PBEsol gives rhombohedral Cu1 F6 Rb1 (#148) a lowest ω_opt(Γ) (< 0 if imaginary) of 68.98 cm⁻¹.
MACE-MPA-0 (machine-learned potential) predicts that rhombohedral ordered Cd₀.₁₂₅Zn₀.₈₇₅Te (#160) has a lowest ω_opt(Γ) (< 0 if imaginary) of 17.84 cm⁻¹.
rVV10 predicts that monoclinic C₁₀H₄Br₂N₄S₄ (#14) (under 4 GPa) has a lowest ω_opt(Γ) (< 0 if imaginary) of 37.82 cm⁻¹.
r2SCAN predicts that In2O2Te (I4/mmm) has a lowest ω_opt(Γ) (< 0 if imaginary) of -58.04 cm⁻¹.
SevenNet-l3i5 (machine-learned potential) gives cubic Cu4 Rh1 Ti1 (#216) a lowest ω_opt(Γ) (< 0 if imaginary) of 84.67 cm⁻¹.
PET-OMat-S (machine-learned potential) predicts that LaIrSiP (P4/nmm) has a lowest ω_opt(Γ) (< 0 if imaginary) of 70.04 cm⁻¹.
PBEsol predicts that monoclinic Co1 Pd1 Rh1 Y4 (#10) has a lowest ω_opt(Γ) (< 0 if imaginary) of 53.40 cm⁻¹.
PET-OMat-S (machine-learned potential) predicts that cubic Ga1 Nb6 Pd1 (#200) has a lowest ω_opt(Γ) (< 0 if imaginary) of 86.43 cm⁻¹.